Simulation summary

[RPBE//r²SCAN+rVV10] (110)-oriented rutile SnO2 with a bare surface, reaction Sn* + TaF5(g) → [1 Ta in Sn's place, with 1 F adsorbed]* + SnF4(g) at a top Sn atom (originally bonded to 5 O), 1.29 nm^2 surface supercell (remark: not checked against measurements; sensitive to the slab's thickness): energy change of the conversion reaction = 1.17 eV
[HSE06-D3(BJ)//r²SCAN+rVV10] bare alpha-Al2O3(0001), reaction Al* + In(CH3)3(g) → [1 In in Al's place]* + Al(CH3)3(g) at a top Al atom (originally bonded to 3 O), 1.37 nm^2 surface supercell (remark: not checked against measurements): energy change of the conversion reaction = 3.17 eV